| formula | symmetry | method | remark | E_mix (ref. Y3Ag3Si2Ge and Y3Pd3Si2Ge, both P-62m) [meV per atom] |
|---|---|---|---|---|
| Y3AgPd2Si2Ge | Amm2 | DFT (LDA) | doubtful: it includes the strain energy of another functional's geometry | 6.387 |